DFT results

| compound | space group | system | functional | remark | result | measured |
|---|---|---|---|---|---|---|
| Y3Mg2In | P4/mmm | - | PET-OMAD-S (machine-learned potential) | without LO-TO splitting | highest zone-center phonon 220 cm⁻¹ | - |
| RuO4 (ruthenium tetroxide) | I-42m | at p = 6 GPa | r²SCAN+D3(BJ) | - | lowest optical phonon at the zone centre (negative if imaginary) 171.7 cm⁻¹ | - |
| CoCuAl2 | Cmme | - | DFT-PBEsol | - | density of states within about 0.2 eV of the Fermi level 0.114 states/eV per atom; shear modulus (Hill average) 93.17 GPa; Young's modulus (Hill average) 234.2 GPa; Poisson's ratio (Hill average) 0.257; longitudinal speed of sound in a polycrystal 6.861 km/s; transverse speed of sound in a polycrystal 3.926 km/s | - |
| MoPt2Cu | P4/mmm | - | DFT-HSE06 | - | lowest optical phonon at the zone centre (negative if imaginary) 98.89 cm⁻¹ | - |
| RbK2LaBr6 | R3 | - | DFT-r2SCAN | without LO-TO splitting | highest zone-center phonon 159 cm⁻¹ | - |
| LaCo2Ga2B | P4/mmm | under +1.12% shear between [100] and [001] | PBEsol+DMFT | - | largest lasting moment of a d shell in the paramagnet 0.385 μB; largest instantaneous moment of a d shell 1.446 μB; mass enhancement of the quasiparticles 1.554 | - |
| Pb2ZnSnTe4 | P4mm | - | DFT-r2SCAN | - | formation energy -0.32 eV per atom | - |
| YZnIn2 | P4/mmm | - | PET-OMat-S (machine-learned potential) | - | volume 22.9 Å³ per atom | - |
| Ti2Cr3Mo | R-3m | - | OFR2 | - | density of states within about 0.4 eV of the Fermi level 0.680 states/eV per atom; energy of mixing from TiCr2 and TiMo2 in the Fd-3m structure 28.27 meV/atom | - |
| CdMgS2 | Pmn21 | -1.2% uniaxial strain parallel to [001] | DFT-r2SCAN | - | lattice constant a 4.101 Å; lattice constant b 8.194 Å; lattice constant c 5.695 Å; density 3.485 g/cm³; mean distance to the nearest neighbour 2.470 Å; shortest distance from S to its first shell of neighbours 2.443 Å | - |
| Nb3V2CN4 | P3m1 | - | DFT-PBEsol | - | density of states within about 0.2 eV of the Fermi level 0.385 states/eV per atom | - |
| wurtzite beryllium oxide | P63mc | biaxial ε_∥ = +2%, (10-10) plane | DFT-r2SCAN | - | lattice constant c 4.463 Å; density 2.928 g/cm³; mean distance to the nearest neighbour 1.646 Å; shortest distance from Be to its first shell of neighbours 1.646 Å; longest distance from Be to its first shell of neighbours 1.684 Å; strain normal to the (10-10) plane -0.877 % | unstrained BeO (P63mc): density 3.03 g/cm³ (293 K); unstrained BeO (wurtzite, P63mc): a = 2.698, c = 4.376 Å |
| Ti5MoCo4 | P4/mmm | biaxial ε_∥ = -1.5%, (110) plane | EAM (force field) | - | energy relative to the unstrained cell 5.381 meV/atom; mean in-plane stress, positive in tension -4.062 GPa | - |
| La2InAl | P4/mmm | - | PET-MAD-S 1.6 (machine-learned potential) | doubtful: it relaxed to a cell whose proportions differ from the given one's by over 8% | volume 28.9 Å³ per atom | - |
| Ti4PAsBiSb | P2/m | +3% biaxial strain in the (001) plane, other dimensions held | DFT-HSE06 | - | density of states within about 0.2 eV of the Fermi level 0.414 states/eV per atom; energy relative to the unstrained cell 25.24 meV/atom; mean in-plane stress, positive in tension 6.735 GPa | - |
| Lu3ZrO | Pm-3m | - | DFT-PBEsol | without LO-TO splitting | highest zone-center phonon 335 cm⁻¹ | - |
| orthorhombic antimony triselenide | Pnma | +2% uniaxial strain parallel to [001] | HSE06+D3 | - | longest distance from Sb to its first shell of neighbours 2.958 Å; mean transverse strain -0.606 % | - |
| Ru2Cu2Co | Immm | - | DFT-PBEsol | - | lowest optical phonon at the zone centre (negative if imaginary) 111.2 cm⁻¹ | - |
| TiPd2 | I4/mmm | -1% uniaxial strain along [001] | DFT-PBEsol | - | density of states within about 0.2 eV of the Fermi level 0.705 states/eV per atom; mean Fermi velocity 3.179 10⁵ m/s; energy relative to the unstrained cell 0.674 meV/atom; uniaxial stress, positive in tension -1.538 GPa | - |
| KLu2NbO6 | R3 | - | DFT-PBEsol | - | volume 13.9 Å³ per atom | - |
| Mg4TeSe3 | Pm-3m | -1% biaxial strain in the (111) plane | HISS | - | calculated band gap 2.40 eV | - |
| La2YCu3O6 | C2/m | - | SevenNet-0+D3(BJ) (machine-learned potential) | - | transverse speed of sound in a polycrystal 2.039 km/s; elastic Debye temperature 267.1 K | - |
| WMo3SSe7 | P3m1 | at p = 4.5 GPa | HSE06+D3(BJ) | - | volume 17.5 Å³ per atom | - |
| Cu3NbSeTe3 | R3m | - | MS2 | - | electron effective mass 1.00 electron masses | - |